[DFT-r2SCAN] AgTe3 (space group R-3m), (10-14) surface: surface energy = 0.11 J/m^2
[DFT-r2SCAN] orthorhombic CrCs₂Te₂ (space group Ibam), (1 3 0) facet: surface energy = 0.15 J/m^2
[DFT-r2SCAN] MoTc4Si3 (space group Cmcm), (201) surface: surface energy = 2.40 J/m^2
[r2SCAN+rVV10] chalcopyrite ZnGeSb2 (space group I-42d), (101) surface: surface energy = 0.74 J/m^2
[DFT-r2SCAN] ZrMo2N4 (space group Cc), (100) surface (remark: may be polar): surface energy = 2.57 J/m^2
[DFT-r2SCAN] Zr3TiPt2N (space group Fd-3m), (211) surface: surface energy = 2.25 J/m^2
[DFT-r2SCAN] tetragonal Au₂Cu₆BaTe₃ (space group P4mm), (1 0 3) facet: surface energy = 0.41 J/m^2
[DFT-r2SCAN] cubic Ga₄SbSi₃P₃N₁₂ (space group P4̄3n), (1 1 0) facet (remark: may be polar): surface energy = 2.18 J/m^2